Simulation summary

## amorphous SiO2 surface bearing 4.1 OH groups per nm², reaction O-H* + Si(nPr)(OMe)3 → O-Si(OMe)3* + C3H8 (first ligand exchange), 1.45 nm² cell
ωB97M-V//r2SCAN+rVV10 with a CCSD(T) cluster correction results
remark: not checked against measurements; one patch of a glass that a learned potential made
E_ads before reaction (negative = bound): -1.46 eV
reaction energy ΔE, separated reactants → separated products: -2.16 eV
E(adsorbed products) − E(separated reactants), before desorption: -2.56 eV
desorption energy of the gaseous product: 0.40 eV

## InGaZnO4 (amorphous, 6.9 surface OH per nm²), surface Ga atom (bonded to 4 O, and to F of the adsorbate; 1.8 Å below the adsorbate-free surface's top heavy atom) beside reacted NF3 (split into FNO (with O from the slab, with no bond to the surface), F (on Ga and Zn) and F (on Ga)), coverage 0.86 per nm²
r2SCAN+rVV10 results
remark: one small patch, and a learned potential made the glass; the surface is metastable, as it has a lower form; other products may be lower
distance from Ga to its nearest bonded O neighbour: 1.90 angstrom
d_max(Ga–O): 1.94 angstrom
d(Ga–F_ads): 1.97 angstrom

## Mg/Si co-substituted wurtzite GaN with cation-site fractions of 8.33% Mg and 8.33% Si, (0001) film at 0% biaxial strain, one quasi-random Ga40Mg4Si4N48 cell, single domain
LDA results
remark: not checked against measurements
piezoelectric stress constant e33: 0.85 C m⁻²
piezoelectric stress constant e31: -0.48 C m⁻²
piezoelectric stress constant e15: -0.33 C m⁻²
substrate-clamped piezoelectric coefficient (e31,f): -0.70 C m⁻²

## gas-phase silylation Pt(acac)2 + Si2H6 → Pt(SiH3)(acac) + SiH3OC(CH3)(CHC(CH3)(O)), acac: acetylacetonate
ωB97X-D3(BJ) results
remark: a species has a lower, rearranged form
new Pt–Si bond length in the first product: 2.13 angstrom
Mayer bond order between the newly bonded Pt and Si atoms in the first product: 1.51
Hirshfeld partial charge on the Pt atom of the first product: 0.11 e

## Zr atom occupying an Ru site in amorphous Ru50Ta50, mean over sites
r²SCAN results
remark: this method missed its lab check; a learned potential made the glass; some hops differ from the host atom's; only 2 sites gave a value; sites were chosen for an easy hop of the host's atom
activation energy offset from ruthenium self-diffusion by vacancy hopping (migration energy difference minus vacancy binding energy): -0.98 eV

## glassy In2O3, O atom (bonded to 4 In; 3.25 Å from the defect) at an O vacancy holding one H (charge +1; as H on metal; the missing O was bonded to 3 In; nearest metals In at 2.2 Å, In at 2.2 Å, In at 2.3 Å, In at 3.8 Å and In at 3.8 Å)
LAK on r2SCAN geometries results
remark: such values missed their lab check; a learned potential made the glass
¹⁷O quadrupole coupling constant (C_Q): 3.15 MHz

## gaseous PbS2, name: lead disulfide
PBE0-D3(BJ)//ωB97X-D3(BJ) results
remark: not checked against measurements
vertical ionization energy: 9.32 eV
adiabatic ionization energy: 9.33 eV
electron affinity at the fixed neutral geometry: 1.25 eV
electron affinity (adiabatic): 2.44 eV
negative-ion vertical detachment energy: 3.16 eV

## dissociation step CHCCH(ad) → CHC(ad) + CH(ad) on Ni/Si-terminated NiSi(111) precovered with 10.4 × 10¹⁴ Si atoms/cm², 1.16 nm² cell
harmonic transition-state theory on rev-vdW-DF2 results
remark: this method missed its lab check on clean surfaces' barriers; the surface itself rearranges
log10 of the forward rate constant in s⁻¹ at 200 °C: -9.6
log10 of the forward rate constant in s⁻¹ at 300 °C: -5.5
log10 of the forward rate constant in s⁻¹ at 400 °C: -2.6
base-10 logarithm of the per-site reverse rate constant in s⁻¹ at 300 °C and unit coverages: -6.9